Computed values

harmonic transition-state theory on r2SCAN+rVV10//rev-vdW-DF2 gives Si2H6* → 2 SiH3* on F-precovered Mo(110) (7.1 F/nm²) (in-plane cell area 1.12 nm²) (remark: the same calculation in rev-vdW-DF2 missed its lab check on clean surfaces' barriers; the layer rearranges into a higher form than its reference, and a lower one may exist; further bonds break past the saddle) a log10 of the reactive sticking coefficient at 300 °C, neglecting site blocking by the layer of 0.0.
harmonic transition-state theory on rev-vdW-DF2 gives HCOOH* → CHOH* + O* on Ru(0001) already carrying 5.9 × 10¹⁴ CO/cm² (in-plane cell area 1.02 nm²) (remark: this method missed its lab check on clean surfaces' barriers; any barrier to entering the layer is left out) a log10 of the reactive sticking coefficient at 300 °C, neglecting site blocking by the layer of -4.1.